When Ag6Al [R-3] is calculated with WC, the density of states within about 0.4 eV of the Fermi energy is 0.288 states/eV per atom. When Na4SeS3 [P3m1] is calculated with HSE, the conduction-band effective mass is 0.49 mₑ. We ran DFT-LDA on NbRh [P4/mmm] and found that its density of states within about 0.4 eV of the Fermi energy is 0.883 states/eV per atom. When the Cᵢ⁰ defect in Ti₄AlSiC₂ [P6̄m2] (32-site supercell, all Δμ = 0 relative to the elemental phases) is calculated with r2SCAN+rVV10, the energy of formation is 1.18 eV.